First-principles data

Formula; Space group; Case; Theory; Wavenumber of the lowest-lying optical phonon at the Brillouin zone centre (negative if imaginary) [cm-1]
CoAuSn4; P4/mmm; -; HSE06 hybrid DFT; 62.57
rhombohedral tin cadmium sulfide SnCdS2; R-3m; -; HSE06 hybrid DFT; 42.50
Ag6In; C2/m; on the lattice of Ag6Al; MACE-MPA-0 (machine-learned potential); 73.99
L12 Ni3Co; Pm-3m; -; GGA-PBEsol; 212.4